Sc₂PdAl (Fm3̄m, no. 225) by r2SCAN meta-GGA => real part of the dielectric constant at a wavelength of 633 nm 2.7, imaginary dielectric function ε2(633 nm) 8.7
simple hexagonal Sn by r2SCAN meta-GGA => compression modulus 54 GPa [expt.: Sn (I41/amd): bulk modulus = 53 GPa]
EuMnBi2 (I4/mmm) by r2SCAN+rVV10 => volume-specific absorption cross-section σ_abs/V of a small sphere in H₂O (400–700 nm) 15 μm²/μm³, volume-specific absorption cross-section σ_abs/V of a small sphere in H₂O (700–1350 nm) 7.4 μm²/μm³
LiH3F4 (R-3c) by r2SCAN meta-GGA => mh (∥ ab) 8.1 m_0, hole effective mass along c 3.0 m_0
Ba₂Fe₂OSe₂F₂ (I4/mmm, no. 139) by r2SCAN meta-GGA => elastic stiffness constant C11 125 GPa, elastic stiffness constant C12 66.3 GPa, elastic stiffness constant C13 46.4 GPa, elastic stiffness constant C33 81.0 GPa, elastic stiffness constant C44 40.5 GPa, elastic stiffness constant C66 48.2 GPa
Pb₉TiO₁₁ (P4, no. 75) by r2SCAN+rVV10 => compression modulus 34 GPa
Ho3ReO7 (C2221) by r2SCAN meta-GGA => net magnetic moment excluding 4f moments 0.00 μB per formula unit
SrMgMn(PO₄)₂ (P1̄, no. 2) by HSE06 hybrid DFT => theoretical Eg (direct) 5.24 eV
Cs₂Ce₂US₆ (C2/m, no. 12) by r2SCAN+rVV10 => distance to the convex hull 24 meV atom⁻¹, cohesive energy 5.19 eV/atom, density ρ 4.41 g/cc, formation energy with SOC -2.032 eV/atom
HfZn₅ (Cmmm, no. 65) by r2SCAN meta-GGA => ωp 5.87 eV, rms electron group velocity at EF 7.98 ×10⁵ m/s, ρ·λ 11.9 ×10⁻¹⁶ Ω m², smallest principal plasma frequency 5.52 eV, maximum plasma frequency 6.40 eV, resistivity × MFP along the best axis 10.2 ×10⁻¹⁶ Ω m²
OsBr₃Cl₂ (P1̄, no. 2) by r2SCAN+rVV10 => mh* along [101̄] 0.78 m_0, hole mass 12° off the (010) normal 7.5 m_0, m*h (17° off [111]) 35 m_0
double perovskite LiLa₂SbO₆ by r2SCAN meta-GGA => average electron effective mass 1.20 m_0